Simulation summary

HSE06 run on barium tetrafluorobromate [I-4, No. 82], neutral missing bromine atom (VBr), periodic cell with 44 atoms finished: calculated highest occupied to lowest unoccupied eigenvalue gap = 0.039 eV, M_tot per cell = 3 Bohr magnetons, max. atomic spin moment ms = 0.625 Bohr magnetons
r2SCAN run on Ga3Al5N7P [P3m1, No. 156] finished: calculated highest occupied to lowest unoccupied eigenvalue gap = 0.000 eV
HSE06 run on Ta2Nb3V2N7 [P3m1] finished: calculated highest occupied to lowest unoccupied eigenvalue gap = 0.000 eV
PBEsol run on scandium aluminate perovskite, iron on the aluminum site (FeAl), 1-in-8 replacement finished: calculated highest occupied to lowest unoccupied eigenvalue gap = 0.742 eV
HISS run on beta-selenium(IV) oxide [Pmc2_1, No. 26], hydrogen on the oxygen site (HO) (site 3 of 3), 1-in-16 replacement finished: calculated highest occupied to lowest unoccupied eigenvalue gap = 2.182 eV, M_tot per cell = 1 Bohr magnetons, max. atomic spin moment ms = 0.201 Bohr magnetons
HSE06 run on chalcopyrite zinc silicon arsenide [I-42d, No. 122], germanium on the zinc site (GeZn), 25% Ge-doped finished: calculated highest occupied to lowest unoccupied eigenvalue gap = 0.000 eV
DSH run on alpha-molybdic oxide [Pnma, No. 62], germanium on the molybdenum site (GeMo), 25% Ge-doped finished: calculated highest occupied to lowest unoccupied eigenvalue gap = 2.929 eV, M_tot per cell = 2 Bohr magnetons, max. atomic spin moment ms = 0.889 Bohr magnetons
DD-RSH-CAM run on orthorhombic perovskite strontium zirconium oxide [Pnma, No. 62], molybdenum on the zirconium site (MoZr), 25% Mo-doped finished: calculated highest occupied to lowest unoccupied eigenvalue gap = 2.672 eV, M_tot per cell = 2 Bohr magnetons
HSE06+D3(BJ) run on hexagonal GaTe [P63/mmc], Mg substituting for Te, 1 in 16 finished: calculated highest occupied to lowest unoccupied eigenvalue gap = 0.000 eV
PBEsol run on AuSnAs [P1], neutral As-on-Au antisite, 36-atom cell finished: calculated highest occupied to lowest unoccupied eigenvalue gap = 0.000 eV
HSE06 run on GaAl6P2As5 [Imm2, No. 44], neutral native aluminum interstitial (Al(i)), periodic cell with 28 atoms finished: calculated highest occupied to lowest unoccupied eigenvalue gap = 0.000 eV
PBEsol run on ilmenite-type cadmium metastannate, erbium on the cadmium site (ErCd), 1-in-8 replacement finished: calculated highest occupied to lowest unoccupied eigenvalue gap = 0.000 eV
AM05 run on Pb4SnS5 [R-3m, No. 166] finished: calculated highest occupied to lowest unoccupied eigenvalue gap = 0.076 eV
HSE06 run on Mn2CoAl [F-43m, No. 216], antimony on the aluminum site (SbAl), 1-in-8 replacement (remark: doubtful: the moment doesn't fit the electron count, so bands are partly filled on this k-mesh) finished: calculated highest occupied to lowest unoccupied eigenvalue gap = 0.000 eV, M_tot per cell = 66.75 Bohr magnetons, max. atomic spin moment ms = 3.796 Bohr magnetons
r²SCAN+D3(BJ) run on Chevrel-phase Mo3Se4, gold on the molybdenum site (AuMo), 1-in-12 replacement finished: calculated highest occupied to lowest unoccupied eigenvalue gap = 0.000 eV
HSE06 run on InGa5AsSb5 [P3m1, No. 156], neutral missing antimony atom (VSb) (site 5 of 5), periodic cell with 36 atoms finished: calculated highest occupied to lowest unoccupied eigenvalue gap = 0.000 eV